DFT results

Within r²SCAN, cation-codoped polar orthorhombic ZrO$_{2}$ containing Ga (3.12% of cation sites) and V (3.12% of cation sites) (stress-free, one quasi-random Zr30GaVO64 cell, uniform polarization reversal with the polar and spacer layers swapping roles) (remark: not checked against measurements) is found to have a ferroelectric switching energy barrier of 16.6 meV per formula unit, a reaction energy of polarization switching, E$_{final}$ − E$_{initial}$, without dopant rearrangement of -1.0 meV per formula unit and a spontaneous polarization P$_{s}$ (half the switched charge along c) of 43.0 μC/cm². Al(CH$_{3}$)$_{2}$Cl on Al/Sc-terminated Al$_{3}$Sc(111) in the presence of preadsorbed chlorine (8.6 × 10¹⁴ atoms/cm²) (1.16 nm² cell) was studied in optB88-vdW//rev-vdW-DF2 (remark: the same calculation in rev-vdW-DF2 missed its lab check on clean surfaces; an adsorbed state may be short-lived; it binds differently on the clean surface), where its ΔΔE_ads vs. clean surface (positive = weaker binding) equals 0.96 eV.